Computed values

formula, space group, case, theory, remark, result
KFe₂As₂, I4/mmm, "Pt_Fe center, site fraction 1/10", DFT-PBEsol, -, average DOS within approximately ±0.4 eV of the Fermi level 0.718 states/eV per atom; DOS spin polarization near EF -18.79 %; max. atomic spin moment ms 1.656 μ_B
beta-BiI, C2/m, "V_I[0] center (site 1 of 2), simulation box of 24 atoms", PBE+D3(BJ), doubtful, total magnetization of the cell 0.498 μ_B; max. atomic spin moment ms 0.074 μ_B